Calculated properties

compound & case & theory & remark & result \\
\hline
reaction of SiCl(CH$_{3}$)$_{3}$ with N$_{2}$H$_{4}$ to form SiCl(CH$_{3}$)$_{2}$(NHNH$_{2}$) and CH$_{4}$ in the gas phase & - & transition-state theory with Eckart tunneling on ωB97M-V//ωB97X-D3(BJ) & this method missed its lab check on rates & log10 of the rate constant in cm³ molecule⁻¹ s⁻¹ (100 °C, high-pressure limit) -44.6; log10 of the rate constant in cm³ molecule⁻¹ s⁻¹ (200 °C, high-pressure limit) -38.4; log10 of the rate constant in cm³ molecule⁻¹ s⁻¹ (300 °C, high-pressure limit) -34.2; log10 of the rate constant in cm³ molecule⁻¹ s⁻¹ (400 °C, high-pressure limit) -31.3 \\
formation of MoF$_{5}$ and HF from MoF$_{6}$ and a free H atom via gas-phase abstraction & - & transition-state theory with Eckart tunneling on r²SCAN-D4//ωB97X-D3(BJ) & not checked against measurements & log10 of the rate constant in cm³ molecule⁻¹ s⁻¹ (100 °C, high-pressure limit) -10.8; log10 of the rate constant in cm³ molecule⁻¹ s⁻¹ (200 °C, high-pressure limit) -10.5; log10 of the rate constant in cm³ molecule⁻¹ s⁻¹ (300 °C, high-pressure limit) -10.3; log10 of the rate constant in cm³ molecule⁻¹ s⁻¹ (400 °C, high-pressure limit) -10.1 \\
gas-phase protolysis WH2Cp2 + N2H4 → WH(NH2NH)Cp2 + H2 & - & transition-state theory with Eckart tunneling on PBE0-D3(BJ)//ωB97X-D3(BJ) & the same calculation in ωB97M-V missed its lab check on rates & log10 of the rate constant in cm³ molecule⁻¹ s⁻¹ (100 °C, high-pressure limit) -49.0; log10 of the rate constant in cm³ molecule⁻¹ s⁻¹ (200 °C, high-pressure limit) -41.6; log10 of the rate constant in cm³ molecule⁻¹ s⁻¹ (300 °C, high-pressure limit) -36.8; log10 of the rate constant in cm³ molecule⁻¹ s⁻¹ (400 °C, high-pressure limit) -33.3 \\
the gas-phase oxygen transfer Ru(PhEt) + N2O → RuO(PhEt) + N2 & PhEt: ethylbenzene & transition-state theory with Eckart tunneling on PW6B95-D3(BJ)//ωB97X-D3(BJ) (ωB97X-V for some structures) & the same calculation in ωB97M-V missed its lab check on rates; a lower saddle may exist; needs a change of spin, so may be far slower; overstated, as the saddle lies below the reactants & log10 of the rate constant in cm³ molecule⁻¹ s⁻¹ (100 °C, triplet path, high-pressure limit) -12.2; log10 of the rate constant in cm³ molecule⁻¹ s⁻¹ (200 °C, triplet path, high-pressure limit) -12.7; log10 of the rate constant in cm³ molecule⁻¹ s⁻¹ (300 °C, triplet path, high-pressure limit) -12.9; log10 of the rate constant in cm³ molecule⁻¹ s⁻¹ (400 °C, triplet path, high-pressure limit) -13.1 \\
gas-phase reaction SiCl3(CH2CH2CH3) + SiH(OSiH3)3 → Si(OSiH3)3(SiCl2(CH2CH2CH3)) + HCl & second reactant: a molecular model of a hydride; surface modeled: silica & transition-state theory with Eckart tunneling on ωB97M-V//ωB97X-D3(BJ) & not checked against measurements & log10 of the rate constant in cm³ molecule⁻¹ s⁻¹ (100 °C, high-pressure limit) -50.0; log10 of the rate constant in cm³ molecule⁻¹ s⁻¹ (200 °C, high-pressure limit) -42.8; log10 of the rate constant in cm³ molecule⁻¹ s⁻¹ (300 °C, high-pressure limit) -38.1; log10 of the rate constant in cm³ molecule⁻¹ s⁻¹ (400 °C, high-pressure limit) -34.7 \\
gas-phase abstraction MoH2Cp2 + OH → MoHCp2 + H2O & - & transition-state theory with Eckart tunneling on PBE0-D3(BJ)//ωB97X-D3(BJ) & not checked against measurements; overstated, as the saddle lies below the reactants & log10 of the rate constant in cm³ molecule⁻¹ s⁻¹ (100 °C, high-pressure limit) -9.4; log10 of the rate constant in cm³ molecule⁻¹ s⁻¹ (200 °C, high-pressure limit) -9.7; log10 of the rate constant in cm³ molecule⁻¹ s⁻¹ (300 °C, high-pressure limit) -10.1; log10 of the rate constant in cm³ molecule⁻¹ s⁻¹ (400 °C, high-pressure limit) -10.4 \\
gas-phase ligand exchange Ir(acac)(cod) + BH3 → IrH(cod) + BH2OC(CH3)(CHC(CH3)(O)) & acac: acetylacetonate, cod: 1,5-cyclooctadiene & transition-state theory with Eckart tunneling on PBE0-D3(BJ)//ωB97X-D3(BJ) & not checked against measurements; overstated, as the saddle lies below the reactants; the pair may be trapped as a complex & log10 of the rate constant in cm³ molecule⁻¹ s⁻¹ (100 °C, high-pressure limit) -9.3; log10 of the rate constant in cm³ molecule⁻¹ s⁻¹ (200 °C, high-pressure limit) -9.2; log10 of the rate constant in cm³ molecule⁻¹ s⁻¹ (300 °C, high-pressure limit) -9.3; log10 of the rate constant in cm³ molecule⁻¹ s⁻¹ (400 °C, high-pressure limit) -9.6 \\
oxygen-transfer redox reaction RuO$_{4}$(g) + CO(g) → RuO$_{3}$(g) + CO$_{2}$(g) & - & transition-state theory with Eckart tunneling on PW6B95-D3(BJ)//ωB97X-D3(BJ) & the same calculation in ωB97M-V missed its lab check on rates; spin-contaminated; a far lower saddle may exist & log10 of the rate constant in cm³ molecule⁻¹ s⁻¹ (100 °C, high-pressure limit) -25.8; log10 of the rate constant in cm³ molecule⁻¹ s⁻¹ (200 °C, high-pressure limit) -22.9; log10 of the rate constant in cm³ molecule⁻¹ s⁻¹ (300 °C, high-pressure limit) -20.9; log10 of the rate constant in cm³ molecule⁻¹ s⁻¹ (400 °C, high-pressure limit) -19.5 \\
the gas-phase insertion TiF4 + SiCl2 → Ti(SiCl2F)F3 & - & transition-state theory with Eckart tunneling on PBE0-D3(BJ)//ωB97X-D3(BJ) & the same calculation in ωB97M-V missed its lab check on rates; a lower saddle may exist; may be far slower at low pressure & log10 of the rate constant in cm³ molecule⁻¹ s⁻¹ (100 °C, high-pressure limit) -13.8; log10 of the rate constant in cm³ molecule⁻¹ s⁻¹ (200 °C, high-pressure limit) -13.9; log10 of the rate constant in cm³ molecule⁻¹ s⁻¹ (300 °C, high-pressure limit) -13.9; log10 of the rate constant in cm³ molecule⁻¹ s⁻¹ (400 °C, high-pressure limit) -13.9 \\
gas-phase protolysis Ir(acac)(CO)2 + N2H4 → Ir(NH2NH)(CO)2 + Hacac & Hacac: acetylacetone (enol), acac: acetylacetonate & transition-state theory with Eckart tunneling on ωB97M-V//ωB97X-D3(BJ) & this method missed its lab check on rates & log10 of the rate constant in cm³ molecule⁻¹ s⁻¹ (100 °C, high-pressure limit) -26.8; log10 of the rate constant in cm³ molecule⁻¹ s⁻¹ (200 °C, high-pressure limit) -24.1; log10 of the rate constant in cm³ molecule⁻¹ s⁻¹ (300 °C, high-pressure limit) -22.4; log10 of the rate constant in cm³ molecule⁻¹ s⁻¹ (400 °C, high-pressure limit) -21.1 \\
the gas-phase reaction CH3CH2SH + SiCl(OSiH3)3 → HCl + Si(OSiH3)3(SCH2CH3) & second reactant: a molecular model of a chloride; surface modeled: silica & transition-state theory with Eckart tunneling on r²SCAN-D4//ωB97X-D3(BJ) & not checked against measurements & log10 of the rate constant in cm³ molecule⁻¹ s⁻¹ (100 °C, high-pressure limit) -31.3; log10 of the rate constant in cm³ molecule⁻¹ s⁻¹ (200 °C, high-pressure limit) -28.3; log10 of the rate constant in cm³ molecule⁻¹ s⁻¹ (300 °C, high-pressure limit) -26.3; log10 of the rate constant in cm³ molecule⁻¹ s⁻¹ (400 °C, high-pressure limit) -24.8 \\
the gas-phase abstraction RhCl(PF3)2 + SiH3 → Rh(PF3)2 + SiH3Cl & - & transition-state theory with Eckart tunneling on PBE0-D3(BJ)//ωB97X-D3(BJ) & not checked against measurements; in ωB97M-V at 300 °C it's limited by collisions, so only an upper bound; part of the path wasn't followed, so the barrier may be higher; overstated, as the saddle lies below the reactants & log10 of the rate constant in cm³ molecule⁻¹ s⁻¹ (100 °C, high-pressure limit) -9.4; log10 of the rate constant in cm³ molecule⁻¹ s⁻¹ (200 °C, high-pressure limit) -9.3; log10 of the rate constant in cm³ molecule⁻¹ s⁻¹ (300 °C, high-pressure limit) -9.3; log10 of the rate constant in cm³ molecule⁻¹ s⁻¹ (400 °C, high-pressure limit) -9.3 \\